Calculated properties

A carbon dopant on an oxygen site next to a zirconium dopant on an aluminum site in alpha-aluminum(III) oxide (R3̄c, no. 167) (q = 0, S = 1/2, approximately C1 symmetry) was studied in HSE, where its net spin on all the Al atoms equals 0.03 electrons, its net spin on all the C atoms equals 0.73 electrons, its net spin on all the O atoms equals 0.16 electrons and its net spin on all the Zr atoms equals 0.08 electrons.
Within PBEsol on HSE06 geometries, a calcium dopant on an aluminum site next to a germanium dopant on an aluminum site in wurtzite aluminium nitride (q = -1, S = 1/2, approximately C1 symmetry) (remark: this charge is never the stable one) is found to have a net spin on all the Al atoms of 0.22 electrons, a net spin on all the Ca atoms of 0.00 electrons, a net spin on all the Ge atoms of 0.25 electrons and a net spin on all the N atoms of 0.54 electrons.